1. Al2CS [No. 115]: mBEEF me* 0.28 mₑ
2. BaTa2F6 [P-31m]: HSE06 me* 0.25 mₑ
3. YPSe4 [No. 2]: LDA me* 0.72 mₑ
4. ScInAlN3 [No. 156]: LDA me* 0.52 mₑ
5. BiSc3Se6 [No. 6]: r2SCAN+D3(BJ) me* 0.96 mₑ
6. LiH2I [No. 59]: r2SCAN me* 0.74 mₑ
7. Cs2K2OI2 [No. 139]: PBEsol me* 0.33 mₑ
8. Li3Lu2ScSe6 [No. 162]: r2SCAN me* 0.62 mₑ
9. Mg2Zn4S5Te [No. 143]: HSE06 me* 0.20 mₑ
10. LiAgSO4 [I-4]: PBEsol+U+D3 me* 0.63 mₑ
11. ZnCd2C3N6 [No. 12]: r2SCAN (remark: doubtful) me* 0.70 mₑ
12. HfSnGe2O8 [No. 12]: AM05 me* 0.29 mₑ
13. defect chalcopyrite CdAl2Te4 [I-4]: PBEsol (remark: doubtful) me* 0.18 mₑ
14. Li2CdSnSe2Te2 [No. 5]: TPSS me* 0.16 mₑ
15. Na3TaSSe3 [No. 160]: HLE16 me* 3.59 mₑ
16. BaMgLa2O5 [No. 71]: PBEsol me* 0.81 mₑ
17. NaIH6 [No. 166]: PBEsol (remark: doubtful) me* 0.30 mₑ
18. Mg2CdSnS4 [No. 160]: SG4 me* 0.30 mₑ
19. Pt2Se2ClF3 [No. 1]: rVV10 (remark: doubtful) me* 1.03 mₑ
20. SnPbSi2O8 [No. 10]: r2SCAN+rVV10 me* 0.28 mₑ
21. Na2GeN2 [No. 139]: GAM me* 0.31 mₑ
22. ZnGa2SSe3 [No. 1]: PBEsol me* 0.15 mₑ
23. BaTa2As2O11 [No. 166]: r2SCAN me* 0.70 mₑ
24. PbMg3Se2Te2 [No. 38]: r2SCAN me* 0.65 mₑ